Computed values

At the DD-PBE0 on HSE06 geometries level, a silver–fluorine defect pair (Ag_{Zn}–F_{O}) in wurtzite zinc oxide (charge +1, spin 1/2, about Cs symmetry, nucleus: Zn with 4 O at 1.96 to 1.98 Å, 3.53 Å from the atom with the most spin) shows a ⁶⁷Zn quadrupolar coupling constant CQ of 3.18 MHz and a Voronoi spin population of the atom of 0.005 electrons.